HSE06 ΔSCF on r²SCAN geometries gives substitutional vanadium on the aluminum site in rhombohedral lanthanum aluminate in R-3c, rhombohedral (charge +2, atom: Al with 6 O at 1.87 to 1.98 Å, 3.8 Å from the defect) (remark: such values missed their lab check, which had only other elements) an Al 2p core-level shift (CLS) referenced to the ideal bulk crystal of 0.29 eV. HSE06 ΔSCF gives an Al atom (bonded to 1 H at 1.69 Å and 4 O at 1.82 to 1.92 Å; bonded to the added H; 0.3 Å into the amorphous Al2O3 from the interface) at an O vacancy with added 2 H (charge +2; 1.8 Å into the amorphous Al2O3 from the interface) in a stack of a-Al₂O₃ on a-SiO₂ (remark: atoms' shifts narrowly missed their lab check; one small model of the interface; includes a wider rearrangement of the stack; the frozen core made Al's shifts 12% off in test molecules) an Al 2p binding energy shift relative to the average inside the defect-free amorphous Al₂O₃ of 1.65 eV. HSE06 ΔSCF on r²SCAN geometries gives Al on Si's site next to F on C's site in 4H-SiC in P63mc (4H polytype, charge 0, on the C site with 4 Si at 1.89 Å and the Si site with 4 C at 1.89 to 1.90 Å, atom: Al with 1 F at 1.85 Å and 3 C at 1.93 to 1.95 Å, part of the defect) (remark: such values missed their lab check, which had only other elements) an Al 2p BE shift referenced to the aluminum-on-silicon defect with charge -1 of 1.49 eV. HSE06 ΔSCF on r²SCAN geometries predicts that a defect pair of substitutional aluminum on the scandium site and hydrogen at an interstitial site in cubic scandium oxide (charge +1, on the Sc site with 6 O at 2.12 Å, atom: Al with 6 O at 1.88 to 2.06 Å, part of the defect) (remark: such values missed their lab check, which had only other elements) has an Al 2p BE shift referenced to the aluminum-on-scandium defect with charge 0 of 0.34 eV.